DFT results

| compound | space group | case | theory | remark | result |
|---|---|---|---|---|---|
| Mg2HgZn2Se5 | I-4m2 | (100) surface, 8.3 Å film | GGA-PBEsol | - | IP 5.55 eV |
| NiTi2O5 | Cmcm | neutral O vacancy (next to 2 Ni and 2 Ti), 48-atom cell, from the pure elements | LDA | doubtful: it includes the strain energy of another functional's geometry | formation enthalpy 4.21 eV |
| ordered Ta0.5Nb0.5W3 | No. 65 | neutral Ta antisite on the Nb site (Ta_Nb), 32-atom cell, from the pure elements | r²SCAN | - | formation enthalpy -0.13 eV |
| quadruple perovskite V4Cu3AgO12 | - | neutral vanadium antisite on the Cu site, 40-atom cell | GGA-PBEsol | - | N(E) within ~0.4 eV of EF 0.384 states/eV per atom; spin polarization ratio near the Fermi energy 42.44 %; total spin moment per cell 3.978 Bohr magnetons; maximum spin magnetic moment on a single atom 0.676 Bohr magnetons |
| tantalum tungsten nitride TaWN2 | No. 36 | (010) face, 8.7 Å film | r²SCAN | - | surface energy 2.38 J/m2 |
| palladium silicide Pd2Si | No. 157 | Sn-on-Si substitution (Sn_Si) (site 2 of 2), 1 in 9 | r²SCAN | - | energy of substitution 0.46 eV |
| MnAg4Au4Cu2 intermetallic | No. 8 | - | GGA-PBEsol | - | crystallographic density Dx 13.52 g/cc; nearest-neighbor distance averaged over all atoms 2.721 angstrom; a-axis lattice constant 14.19 angstrom; unit-cell edge length b 4.008 angstrom; cell length c 6.330 angstrom; conventional unit-cell parameter β 106.9 deg |
| strontium cerium nitride SrCeN2 | No. 166 | - | r²SCAN | - | computed bandgap 1.42 eV |